Calculations on YbTh31 (space group No. 221) with DFT-PBEsol yield a density of 12.62 g/cm³, an energy above competing phases of 16 meV/atom and a states at Fermi level of 1.31 per eV per atom.
With DFT (r2SCAN), we obtain for La2Pt3Si (space group No. 166) a shear modulus of 52 GPa and a Young's modulus of 140 GPa.
Calculations on CdAlSbS (space group Pca21) with hybrid DFT (HSE06) yield a calculated band gap of 1.93 eV.
With an optimally tuned hybrid (PBE-based, with a spin-orbit correction), we obtain for YInSe2 (space group No. 166) a calculated excess of the least direct gap over the band gap, by the optimally tuned hybrid of 0.87 eV.
With r2SCAN+rVV10, we obtain for P4O9 (space group R-3c) a shear modulus of 13 GPa and a Young's modulus of 33 GPa.
Calculations on zirconium on the hafnium site in monoclinic hafnium dioxide with the study of a defect in HSE06 (with r2SCAN's lattice and size correction) yield a defect's donor level by HSE06, below the conduction-band bottom of 5.28 eV, a defect's acceptor level by HSE06, above the valence-band top of 5.49 eV and a defect's deepest level by HSE06, from the nearer band edge of 0.44 eV.
With r2SCANh, we obtain for YBi7Si8O28 (space group No. 5) a calculated band gap with spin-orbit coupling of 3.25 eV, a density of 6.15 g/cm³ and an energy above competing phases of 49 meV/atom.
Calculations on HfTeSe4 (space group P2/m) with optB86b-vdW yield a barrier to sliding of 2.12 meV/Å² and a barrier to sliding, at the harder gap if there are two of 2.12 meV/Å².
Calculations on In2SnBr6 (space group No. 146) with hybrid DFT (HSE06) yield a calculated band gap of 2.69 eV.
Calculations on Pd2Ag (space group I4/mmm) with DFT (r2SCAN) yield a mean energy of a set of vacancies of 1.25 eV.
Calculations on Gd7Sc8OsO16 (space group No. 160) with DFT (r2SCAN) yield a density of 5.88 g/cm³, an energy above competing phases of 408 meV/atom and a cohesive energy of 6.37 eV/atom.
With r2SCAN+rVV10, we obtain for Ba5La3Ga4O16 (space group P1) a formation energy of -2.90 eV/atom.
With DFT (r2SCAN), we obtain for the (031) surface of W3Cr5 (space group Amm2) a surface energy of 3.22 J/m2.
Calculations on ScMoO4 (space group No. 60) with r2SCAN0 yield a formation energy of -2.83 eV/atom.
With DFT (r2SCAN), we obtain for Ag2HgSiS4 (space group No. 121) a calculated least direct gap of 0.98 eV.
With hybrid DFT (HSE06), we obtain for chalcopyrite MgSnAs2 (space group No. 122) a calculated band gap of 1.30 eV.